When Ta<sub>4</sub>MnS<sub>8</sub> [No. 194] (strained +1.5% in shear between [1-100] and [11-20]) is calculated with MACE-MPA-0 (machine-learned potential) (remark: not the ground state), the total energy per atom referenced to zero strain is 0.722 meV/atom and the shear stress is 0.844 GPa.
We ran PBEsol on Mg<sub>2</sub>CdCaSe<sub>4</sub> [No. 8] ((001) in-plane biaxial strain of +1%) and found that its total energy per atom referenced to zero strain is 0.773 meV/atom and its average in-plane stress (tensile positive) is 0.468 GPa.
We ran PBEsol on KLaSn2O6 [P4/mmm] (+2.4% biaxial strain in the (001) plane) and found that its total energy per atom referenced to zero strain is 14.21 meV/atom and its average in-plane stress (tensile positive) is 6.828 GPa.
When NiAu [No. 12] ((100) in-plane biaxial strain of -2%) is calculated with PBEsol (remark: doubtful), the total energy per atom referenced to zero strain is 10.90 meV/atom.
When Na6SbBi [P-6m2] (+1% uniaxial strain along [1-100]) is calculated with PBE, the total energy per atom referenced to zero strain is 0.272 meV/atom and the uniaxial stress σ (positive in tension) is 0.285 GPa.
We ran PBE on Cu2O [Pn-3m] (+0.8% biaxial strain in the (110) plane) and found that its total energy per atom referenced to zero strain is 0.225 meV/atom and its average in-plane stress (tensile positive) is 0.356 GPa.
When MgCdSSe [No. 160] (+1.2% strain applied along the [0001] axis) is calculated with PBEsol, the total energy per atom referenced to zero strain is 0.656 meV/atom and the uniaxial stress σ (positive in tension) is 0.767 GPa.
When NaCaAsO<sub>4</sub> [No. 62] ((001) in-plane biaxial strain of +1.5%) is calculated with PET-OMat-S (machine-learned potential), the total energy per atom referenced to zero strain is 2.335 meV/atom and the average in-plane stress (tensile positive) is 1.625 GPa.
We ran PBEsol on tetragonal PbTiO<sub>3</sub> [No. 99] ((001) plane strained biaxially by +2.4%, remaining dimensions unchanged) and found that its total energy per atom referenced to zero strain is 13.87 meV/atom and its average in-plane stress (tensile positive) is 7.313 GPa.
We ran PET-OMAD-S (machine-learned potential) on luzonite Ga<sub>3</sub>AlAs<sub>4</sub> [No. 215] ((001) plane strained biaxially by +2.4%, remaining dimensions unchanged) and found that its total energy per atom referenced to zero strain is 11.21 meV/atom and its average in-plane stress (tensile positive) is 3.116 GPa.
We ran PBE on In7P3Sb4 [Imm2] (+1% uniaxial strain along [100], other dimensions held) and found that its total energy per atom referenced to zero strain is 0.736 meV/atom and its uniaxial stress σ (positive in tension) is 0.761 GPa.
When InVO<sub>4</sub> [No. 88] (-0.75% strain applied along the [110] axis) is calculated with MACE-MPA-0 (machine-learned potential), the total energy per atom referenced to zero strain is 0.099 meV/atom and the uniaxial stress σ (positive in tension) is -0.384 GPa.